Calculated properties

compound, space group, system, method, remark, result
HfZrN2, C2/m, -, PET-OMAD-S (machine-learned potential), -, ΔE_f -1.96 eV/atom
A15 Nb3Ge, Pm-3n, -, DFT-PBE, doubtful, DOS within ~0.4 eV of E_F 1.050 states/eV per atom
Fe2PdNi, P4/mmm, -, LAK, doubtful: it includes the strain energy of another functional's geometry, ΔE_f -0.01 eV/atom
Ga2TeSe, -, "sheet, two layers, parallel, Te over Ga", r2SCAN+rVV10, doubtful, CBM depth below vacuum 4.50 eV